{"formula": "Cu2GeTe2Se", "sg": "Imm2", "xc": "r²SCAN+rVV10", "bulk modulus [GPa]": 62}